Calculated properties

formula	space group	system	functional	remark	Seebeck coefficient α for a doping density of 1e+18/cm³ at 900 K [uV/K]	Seebeck coefficient α for a doping density of 1e+19/cm³ at 900 K [uV/K]	Seebeck coefficient α for a doping density of 1e+20/cm³ at 900 K [uV/K]	Seebeck coefficient α for a doping density of 1e+21/cm³ at 900 K [uV/K]
CsPO2F2	Pnma	holes	r²SCAN + spin-orbit coupling	The holes are so heavy that they may hop rather than move in bands, which the calculation assumes	845	647	448	247
RbIn3Cr2O8(OH)6	R-3m, no. 166	n-type carriers	r²SCAN + spin-orbit coupling	The electrons are so heavy that they may hop rather than move in bands, which the calculation assumes	-839	-641	-442	-242
C6H8Cl2N2O2Zn	Pc, no. 7	p-type carriers	HSE06 + spin-orbit coupling	The holes are so heavy that they may hop rather than move in bands, which the calculation assumes	776	578	379	172
ZrV2O7	Pa-3	electrons	HSE06 + spin-orbit coupling	-	-715	-516	-320	-138